formula	space group	case	functional	calculated band gap [eV]
LiTl2TiCl6	P-3m1	(10-10) surface, 17.8 Å film	r²SCAN	0.67
WReS4	Cm	sheet, 1 layer	r2SCAN+D3(BJ)	0.00
tetragonal MnNb8	I4/mmm	(1 0 0) surface plane, 4.8-Å-thick slab	HSE06	0.00
Co6BSnPb	F-43m	-	BEEF-vdW	0.00